Na2Re3S6 [C2/c] was studied in r²SCAN shifted to the HSE06 gap, where its n_∞ equals 2.85, its ε_∞ equals 8.13, its refractive index n (λ = 589 nm) equals 3.16, its birefringence Δn at long wavelengths equals 0.063, its birefringence (λ = 589 nm) equals 0.076 and its direct absorption onset at α = 1 μm⁻¹ equals 2.49 eV.
Sr2AcAlO5 [I4/mcm] was studied in r²SCAN shifted to the HSE06 gap, where its n_∞ equals 1.88, its ε_∞ equals 3.53, its refractive index n (λ = 589 nm) equals 1.91, its birefringence Δn at long wavelengths equals 0.006, its birefringence (λ = 589 nm) equals 0.007 and its Abbe value equals 50.
Na2Ni2B12O21 [C2/c] was studied in r²SCAN+U shifted to the HSE06 gap, where its n_∞ equals 1.60, its ε_∞ equals 2.57, its refractive index n (λ = 589 nm) equals 1.61, its birefringence Δn at long wavelengths equals 0.053, its birefringence (λ = 589 nm) equals 0.054 and its Abbe value equals 75.
K3NdBi2Se6 [C2/m] was studied in r²SCAN+rVV10 shifted to the HSE06 gap, where its n_∞ equals 2.71, its ε_∞ equals 7.36, its refractive index n (λ = 589 nm) equals 3.04, its birefringence Δn at long wavelengths equals 0.248, its birefringence (λ = 589 nm) equals 0.390 and its direct absorption onset at α = 1 μm⁻¹ equals 2.98 eV.
KLiHgSe2 [C2/m] was studied in r²SCAN+rVV10 shifted to the HSE06 gap, where its n_∞ equals 2.39, its ε_∞ equals 5.73, its refractive index n (λ = 589 nm) equals 2.73, its birefringence Δn at long wavelengths equals 0.341, its birefringence (λ = 589 nm) equals 0.538 and its direct absorption onset at α = 1 μm⁻¹ equals 1.65 eV.
Within r²SCAN+rVV10 shifted to the HSE06 gap, LiSr2CeTe4 [P2/m] is found to have a n_∞ of 2.44, an ε_∞ of 5.95, a refractive index n (λ = 589 nm) of 2.65, a birefringence Δn at long wavelengths of 0.074, a birefringence (λ = 589 nm) of 0.104 and a direct absorption onset at α = 1 μm⁻¹ of 2.55 eV.
Within r²SCAN+rVV10 shifted to the HSE06 gap, C4H14N16O2 [P-1] is found to have a n_∞ of 1.74, an ε_∞ of 3.03, a refractive index n (λ = 589 nm) of 1.78, a birefringence Δn at long wavelengths of 0.451, a birefringence (λ = 589 nm) of 0.502 and an Abbe value of 26.
Within r²SCAN shifted to the HSE06 gap, Li3Sc2AlS6 [C2/m] is found to have a n_∞ of 2.42, an ε_∞ of 5.88, a refractive index n (λ = 589 nm) of 2.57, a birefringence Δn at long wavelengths of 0.147, a birefringence (λ = 589 nm) of 0.199 and an Abbe value of 13.
Ag2HgSI2 [Cmc2_1] was studied in r²SCAN+rVV10 shifted to the HSE06 gap, where its n_∞ equals 2.32, its ε_∞ equals 5.40, its refractive index n (λ = 589 nm) equals 2.49, its birefringence Δn at long wavelengths equals 0.133, its birefringence (λ = 589 nm) equals 0.160 and its direct absorption onset at α = 1 μm⁻¹ equals 2.52 eV.
Within r²SCAN shifted to the HSE06 gap, Ba2LaPuO6 [P2_1/c] is found to have a n_∞ of 2.01, an ε_∞ of 4.02, a refractive index n (λ = 589 nm) of 2.05, a birefringence Δn at long wavelengths of 0.015, a birefringence (λ = 589 nm) of 0.016 and an Abbe value of 33.
ScTi2VO6 [P1] was studied in r²SCAN+U shifted to the HSE06 gap, where its n_∞ equals 2.50, its ε_∞ equals 6.25, its refractive index n (λ = 589 nm) equals 3.22, its birefringence Δn at long wavelengths equals 0.111, its birefringence (λ = 589 nm) equals 0.259 and its direct absorption onset at α = 1 μm⁻¹ equals 1.85 eV.
Within r²SCAN+rVV10 shifted to the HSE06 gap, CaIn2As2 [R-3m] is found to have a n_∞ of 3.44, an ε_∞ of 11.8, a refractive index n (λ = 589 nm) of 4.02, a birefringence Δn at long wavelengths of 0.360, a birefringence (λ = 589 nm) of 0.303 and a direct absorption onset at α = 1 μm⁻¹ of 0.73 eV.
Within r²SCAN shifted to the HSE06 gap, ZnSnSi2O6 [C2/c] is found to have a n_∞ of 1.82, an ε_∞ of 3.33, a refractive index n (λ = 589 nm) of 1.87, a birefringence Δn at long wavelengths of 0.093, a birefringence (λ = 589 nm) of 0.110 and an Abbe value of 25.
Within r²SCAN+rVV10 shifted to the HSE06 gap, KSrScCl6 [P-31c] is found to have a n_∞ of 1.65, an ε_∞ of 2.73, a refractive index n (λ = 589 nm) of 1.68, a birefringence Δn at long wavelengths of 0.018, a birefringence (λ = 589 nm) of 0.019 and an Abbe value of 38.
K3La3ZrS8 [R-3m] was studied in r²SCAN+rVV10 shifted to the HSE06 gap, where its n_∞ equals 2.20, its ε_∞ equals 4.82, its refractive index n (λ = 589 nm) equals 2.33, its birefringence Δn at long wavelengths equals 0.172, its birefringence (λ = 589 nm) equals 0.223 and its Abbe value equals 11.
AgMoSbO6 [P-31c] was studied in r²SCAN shifted to the HSE06 gap, where its n_∞ equals 2.45, its ε_∞ equals 6.01, its refractive index n (λ = 589 nm) equals 2.96, its birefringence Δn at long wavelengths equals 0.128, its birefringence (λ = 589 nm) equals 0.137 and its direct absorption onset at α = 1 μm⁻¹ equals 1.73 eV.